Calculated properties

Task: estimate the r2SCAN+rVV10 result for CeBaNa2Cl8 in P2/m, No. 10.
Answer: closest Ce–Cl contact distance 2.71 angstrom, closest Na–Cl contact distance 2.81 angstrom and closest Ba–Cl contact distance 3.05 angstrom

Task: estimate the r2SCAN result for MnRuAl2 in P4/mmm.
Answer: closest Ru–Al contact distance 2.58 angstrom and closest Mn–Al contact distance 2.65 angstrom